At the ωB97M-V//r²SCAN+rVV10 level, the etch step *Ga + *SbH2 + HF(g) → *Ga-F + SbH3(g) (HF turning SbH2 into SbH3; once the site has reacted with 2 HF) on bare GaSb(110) surface (1.58 nm² slab cell) (remark: not checked against measurements; a better way to the gas may need less; the reference surface relaxed to a lower form) shows an energy of the desorbed gaseous product relative to its adsorbed state of 0.88 eV.

At the r²SCAN+rVV10 level, the etch step *WF5 + *F → WF6(g) (the W is an adatom, and takes F from the terrace) on W(110) with a terrace F density of 0.9 per nm² (1.13 nm² slab cell) (remark: not checked against measurements) shows an energy of the desorbed gaseous product relative to its adsorbed state of 2.09 eV.

According to HSE06-D3(BJ)//r²SCAN+rVV10 with a ωB97M-V cluster correction, the reaction O-SiH2(NEt2)* + H2O → O-SiH(NEt2)(OH)* + H2 (co-reactant's ligand exchange; following O-H* + SiH2(NEt2)2 → O-SiH2(NEt2)* + HNEt2; the grafted Si is bonded to one O of the surface) on α-cristobalite SiO2(101) at a hydroxyl coverage of 4.9 nm⁻² (one OH per silanol Si) (A_cell = 1.63 nm²) (remark: not checked against measurements; includes a rearrangement after desorption) has an energy change on desorption of the product molecule (adsorbed → gas) of -0.41 eV.

At the RPBE//r²SCAN+rVV10 level, the etch step *Ga + *AsH2 + HCl(g) → *Ga-Cl + AsH3(g) (HCl turning AsH2 into AsH3, with its Cl going to Ga; once the site has reacted with 2 HCl) on bare (110) surface of In0.5Ga0.5As (A_cell = 1.46 nm²) (remark: not checked against measurements; a better way to the gas may need less; includes a rearrangement after desorption; the alloy is an ordered stand-in) shows an energy required to desorb the volatile reaction product of -1.13 eV.

At the HSE06-D3(BJ)//r²SCAN+rVV10 level, the etch step *Mg + *OH + HCl(g) → *Mg-Cl + H2O(g) (HCl turning OH into H2O; once the site has reacted with 1 HCl) on bare (100) surface of MgO (A_cell = 1.41 nm²) (remark: not checked against measurements; includes a rearrangement after desorption; the product is barely a minimum) shows an energy required to desorb the volatile reaction product of 0.17 eV.

According to rev-vdW-DF2//r²SCAN+rVV10, the etch step *AlF2 + *O + HF(g) + H2O(g) → *AlF2-F + *O-H + H2O(g), where F is shared with Al (HF splitting its H-F bond over AlF2 and O, with H2O as the proton's relay) on a-Al2O3 with F at an areal density of 7.2 × 10¹⁴ cm⁻² (site whose aluminum atom initially binds F, F, O and O at 1.65, 1.72, 1.79 and 1.82 Å respectively, in-plane cell area 1.11 nm²) (remark: not checked against measurements; a better way to the gas may need less; one patch of a glass that a learned potential made; one site of one small amorphous model; other bonds change too; the surface is metastable, as it has a lower form) has an energy required to desorb the volatile reaction product of 0.97 eV.

According to RPBE//r²SCAN+rVV10, the ligand transfer F* + Htfac → tfac* + HF (tfac = trifluoroacetylacetonate), which hands tfac to a top Hf atom (originally bonded to 5 F and 3 O) on F-covered monoclinic HfO2(-111), 18.3 F atoms/nm² (1.31 nm² slab cell) (remark: not checked against measurements; includes a rearrangement after desorption; the starting site has a lower form; the surface is metastable, as it has a lower form) has an energy of the desorbed gaseous product relative to its adsorbed state of -1.39 eV.

According to HSE06-D3(BJ)//r²SCAN+rVV10 with a ωB97M-V cluster correction, the etch step (*GeH)(*Si)2Si(OH) + HF(g) + HF(g) → (*GeH)(*Si)SiF(OH) + *SiH + HF(g) (HF breaking the Si-Si back bond, with a second HF as the proton's relay) on Si0.5Ge0.5(100), with OH on each dimer's Si and H on its Ge, on alternate sides of the row (at the Si that starts bonded to O at 1.66, Si at 2.35, Si at 2.36 and Ge at 2.47 Å, whose 2.35 Å bond breaks, 1.22 nm² cell) (remark: not checked against measurements; a better way to the gas may need less; one random arrangement of the alloy) has an energy required to desorb the volatile reaction product of 0.49 eV.

At the ωB97M-V//r²SCAN+rVV10 level, the etch step *PH2 + *PH → *P + PH3(g) (PH3 forming from PH2 and a neighbouring PH; once the site has reacted with 3 HBr) on bare InP(110) (1.47 nm² cell) (remark: not checked against measurements; a better way to the gas may need less; other bonds change too; the reference surface relaxed to a lower form) shows an energy of the desorbed gaseous product relative to its adsorbed state of 1.13 eV.